{"formula": "KNa(N3)2", "sg": "C2/m", "xc": "r2SCAN+rVV10", "atomic volume [A^3/atom]": 15.9}